Computed values

compound, system, functional, remark, free energy of the adduct intermediate relative to the isolated reactants at 25 °C [kJ mol⁻¹]
F⁻ attack on a Si(OSiH3)2F-OSiH3 cluster representing SiO2 with Si–O bond rupture in aqueous medium, "3 additional explicit H₂O, etchant at 1 mol L⁻¹, associative reaction path", PBE0-D3(BJ)/SMD//B3LYP-D4, this method missed its lab check, 12.7